## zinc molybdenum fluoride ZnMoF6 (P-31c, no. 163)
r2SCAN+U results
Mo quadrupolar coupling magnitude: 9.02 MHz
highest pure quadrupole resonance frequency of molybdenum: 2.70 MHz
F-site V_zz: 10.7 ×10²¹ V/m²
asymmetry parameter of the electric field gradient at F: 0.18

## aluminum molybdenum selenide AlMo4Se8 (F-43m, no. 216)
r2SCAN results
Mo magnetic moment: 0.19 Bohr magnetons

## RhPd6Ag intermetallic (C2/m, no. 12)
r2SCAN results
Rh magnetic moment: 1.38 Bohr magnetons

## lithium gadolinium uranium fluoride LiGdUF8 (I-4, no. 82), Mössbauer signal from 155Gd nuclei
r2SCAN results
Gd Mössbauer isomer shift with respect to a source in SmPd3: 0.61 mm/s
Gd quadrupole coupling constant: -0.77 mm/s
Gd-site V_zz: -1.76 ×10²¹ V/m²
asymmetry parameter of the electric field gradient at Gd: 0.14

## Sc3Co2NiSn3 (P-62m)
r2SCAN results
log-log slope of magnetic moment versus volume: 2.03
hydrostatic bulk modulus: 109 GPa

## ScIn(PO4)2 (I-4m2, no. 119)
r2SCAN results
r2SCAN band gap without spin-orbit coupling: 4.78 eV

## CsV2AsO8 (P-3)
HSE06 results
theoretical VBM–CBM gap: 4.23 eV

## KPaPd2Sb2 (P-3m1)
r2SCAN+rVV10 results
theoretical smallest direct gap including spin–orbit coupling (SOC): 0.24 eV

## TaOF3 (P4_2/mnm, no. 136)
r2SCAN+rVV10 results
hull distance: 72 meV/atom
E_coh: 6.14 eV/atom
volumetric mass density: 6.40 g/cm^3
formation energy E_f calculated with spin–orbit coupling (SOC): -3.368 eV/atom

## LaMnSbO6 (P312, no. 149)
r2SCAN+U results
magnitude of the spin contribution to the manganese magnetic moment in the presence of SOC: 2.63 Bohr magnetons

## CeSCl (Pbca)
r2SCAN+rVV10 shifted to the HSE06 gap results
refractive index extrapolated to infinite wavelength: 2.06
optical permittivity ε_opt: 4.23
real refractive index (589 nm): 2.12
long-wavelength birefringence: 0.106
589 nm birefringence: 0.130
Abbe number: 20

## Na2Ni(C5O5)2·6H2O (P-1, no. 2)
r2SCAN+U+rVV10 results
Ni magnetic moment: 1.71 Bohr magnetons